Calculated properties

* (1 0 1) tetragonal Mn2FeB2 surface in P4/mbm, t_film = 6.4 Å: GGA-PBEsol electronic density of states near the Fermi level (within about 0.2 eV) 0.806 states/eV per atom, spin polarization ratio near the Fermi energy 15.94 %, highest spin moment of any atom 2.949 μ_B
* MgYPt2, (110) film, about 7 Å thick, with Cd for the outermost Mg: HSE03+SOC electronic density of states near the Fermi level (within about 0.2 eV) 0.237 states/eV per atom
* (11-20) hexagonal Zr4InSiC2 surface in P-6m2, t_film = 6.6 Å: r²SCAN electronic density of states near the Fermi level (within about 0.2 eV) 0.614 states/eV per atom
* (1 1 0) orthorhombic La3RhAu surface in Cmcm, t_film = 11.7 Å: BEEF-vdW electronic density of states near the Fermi level (within about 0.2 eV) 1.144 states/eV per atom
* (11-20) trigonal RhPd surface in P3m1, t_film = 6.8 Å: GGA-PBEsol (remark: doubtful) electronic density of states near the Fermi level (within about 0.2 eV) 1.819 states/eV per atom
* (1 1 0) tetragonal HfTiAuCu surface in P4mm, t_film = 9.3 Å: GGA-PBEsol electronic density of states near the Fermi level (within about 0.2 eV) 0.735 states/eV per atom
* YbPtGe in Pnma, (010) surface, 4.4 Å film: SCAN+rVV10 electronic density of states near the Fermi level (within about 0.2 eV) 0.544 states/eV per atom
* (10-10) hexagonal Sc2Co3Ga surface in P63/mmc, t_film = 12.9 Å: r²SCAN electronic density of states near the Fermi level (within about 0.2 eV) 0.628 states/eV per atom, spin polarization ratio near the Fermi energy -22.65 %, highest spin moment of any atom 1.860 μ_B
* (1 0 1) tetragonal V8Pt surface in I4/mmm, t_film = 5.7 Å: r²SCAN electronic density of states near the Fermi level (within about 0.2 eV) 1.275 states/eV per atom
* (1 0 0) tetragonal Hf4NbC5 surface in I4/m, t_film = 3.6 Å: r2SCAN+SOC electronic density of states near the Fermi level (within about 0.2 eV) 0.489 states/eV per atom
* (1 1 0) tetragonal FeCo4 surface in I4/m, t_film = 13.2 Å: HSE electronic density of states near the Fermi level (within about 0.2 eV) 0.269 states/eV per atom, spin polarization ratio near the Fermi energy -9.09 %, highest spin moment of any atom 3.268 μ_B
* Au4Cu2Zn3, (001) film, about 12 Å thick (on the ordered crystal's own axes), with Ag for the outermost Au: vdW-DF-cx electronic density of states near the Fermi level (within about 0.2 eV) 0.273 states/eV per atom
* (1 0 1) tetragonal MoIr3Al2 surface in P4/mmm, t_film = 13.8 Å: r²SCAN electronic density of states near the Fermi level (within about 0.2 eV) 0.358 states/eV per atom
* tetragonal LaSb (lanthanum antimonide) in P4/mmm, (1 1 0)-oriented surface, t_film = 14.6 Å: GGA-PBEsol (remark: doubtful) electronic density of states near the Fermi level (within about 0.2 eV) 0.472 states/eV per atom
* Y3NiZn2Al3 in P-62m, (10-10) surface, 12.0 Å film: GGA-PBEsol (remark: doubtful: the k-mesh, or the interpolation on it, may be too coarse) electronic density of states near the Fermi level (within about 0.2 eV) 0.761 states/eV per atom
* PdNi, slab cut parallel to the (11-20) plane, slab thickness of about 8 Å: GGA-PBEsol electronic density of states near the Fermi level (within about 0.2 eV) 1.663 states/eV per atom, spin polarization ratio near the Fermi energy -67.73 %, highest spin moment of any atom 0.889 μ_B
* (0 1 0) monoclinic Y6AsSe5 surface in C2/m, t_film = 18.1 Å: HSE12s electronic density of states near the Fermi level (within about 0.2 eV) 0.412 states/eV per atom
* (1 1 0) orthorhombic La2NiSn4 surface in Amm2, t_film = 6.4 Å: r2SCAN+rVV10 electronic density of states near the Fermi level (within about 0.2 eV) 0.392 states/eV per atom
* (1 1 0) tetragonal VMn2Zn surface in P4/mmm, t_film = 4.1 Å: GGA-PBEsol (remark: doubtful) electronic density of states near the Fermi level (within about 0.2 eV) 1.066 states/eV per atom, spin polarization ratio near the Fermi energy -40.02 %, highest spin moment of any atom 2.369 μ_B
* Ti3In in Fm-3m, (110) surface, 4.6 Å film: GGA-PBEsol (remark: doubtful: the cells may differ in a second way, such as a distortion that only some of them made, so their differences needn't come from the stated change) electronic density of states near the Fermi level (within about 0.2 eV) 1.567 states/eV per atom, highest spin moment of any atom 0.000 μ_B
* ScZr4Co5 in P4/mmm: DFT-LDA electronic density of states near the Fermi level (within about 0.2 eV) 1.122 states/eV per atom, highest spin moment of any atom 0.002 μ_B
* RhCu5, slab cut parallel to the (010) plane, slab thickness of about 7 Å: r²SCAN electronic density of states near the Fermi level (within about 0.2 eV) 0.487 states/eV per atom
* tetragonal Ni6SnTeSe in I4mm: HSEsol electronic density of states near the Fermi level (within about 0.2 eV) 0.431 states/eV per atom
* Pt4NiAg in P4/mmm, (110) surface, 7.8 Å film: GGA-PBEsol electronic density of states near the Fermi level (within about 0.2 eV) 1.416 states/eV per atom, spin polarization ratio near the Fermi energy -23.61 %, highest spin moment of any atom 0.753 μ_B